Crystal; Symmetry; System; Theory; Remark; Activation energy for diffusion including vacancy formation in the nickel-rich limit [eV]; Activation energy for diffusion including vacancy formation in the aluminum-rich limit [eV]
Al3 Ni2; No. 164; vacancy-mediated molybdenum diffusion, on Al's site, paired with a vacancy of Al, rich limits set by the pure elements or spontaneous vacancies, ignoring other compounds; optB86b-vdW on r2SCAN geometries; "the same calculation in r2SCAN missed its lab check; diffusion in real samples may be far faster"; 2.69; 3.72